{"formula": "pristine (111) facet of Pt", "case": "ordered monolayer of the thiol C2H6S (R-SH → RS* + ½ H2, R = ethyl)", "xc": "BEEF-vdW on rev-vdW-DF2 geometries", "remark": "this kind of calculation missed its lab check", "surface coverage that minimizes the energy per molecule (out of 3.75, 4.28 and 5) [molecules/nm²]": 3.75}
{"formula": "4H-SiC(0001), with one OH on each top Si atom", "case": "ordered monolayer of the silanetriol C2H8O3Si (O-H* + R-Si(OH)3 → O-Si(OH)2R* + H2O, R = ethyl)", "xc": "BEEF-vdW on rev-vdW-DF2 geometries", "remark": "this kind of calculation missed its lab check; on the hexagonally stacked one of this polytype's two terraces; the silanes aren't cross-linked", "surface coverage that minimizes the energy per molecule (out of 3.49, 4.07 and 4.88) [molecules/nm²]": 3.49}